Computed values

Crystal, Space group, Method, Remark, Result
N1 P5 Rb2, "Fmmm, #69", PBEsol, doubtful: the cell and its end members may not have kept one structure, energy of mixing from RbN3 and RbP3 in the I4/mcm structure 0.083 meV/atom
Ge1 Pb1 Se1 Te1, "R3m, #160", PET-MAD-S 1.6 (machine-learned potential), -, volume 29.6 Å³ per atom
ZrTiSi, P4/nmm, PBEsol, -, formation energy -0.84 eV per atom
Al2 Hf1 Pb1 Se6, "R-3, #148", HSE06, -, calculated band gap 2.02 eV